First-principles data

a mean-field microkinetic model on RPBE//rev-vdW-DF2 (worse than guessing on published processes) run on thermal ALD of Ru on Ru(0001) from Ru3(CO)12, then CH3CH2I, then H2, doses: 10 Pa for 2 s then 100 Pa for 10 s then 100 Pa for 10 s, with 5 s purges (remark: this model missed its lab check; the model has no sink for the precursor's carbon, so any that stays limits growth; unlimited, CVD-like growth from an endless supply of gas, with solid C favoured) finished: net Ru loading per cycle at T = 100 °C = 1000 atoms/nm², net Ru loading per cycle at T = 200 °C = 120000 atoms/nm², net Ru loading per cycle at T = 300 °C = 150000 atoms/nm², net Ru loading per cycle at T = 400 °C = 140000 atoms/nm²